DFT results

Q: What does r2SCAN+rVV10 on r2SCAN geometries give for brittle cleavage along a (111) sheet of Cu solutes occupying Ir lattice sites in Ir (Fm-3m, No. 225) (3.91 Cu atoms/nm² (1 per 4 primitive surface cells), charge-neutral supercell, cleaved between atomic layers 2.22 Å apart) (remark: not checked against measurements)?
A: The relaxed work of separation (both faces together) is 5.75 J/m².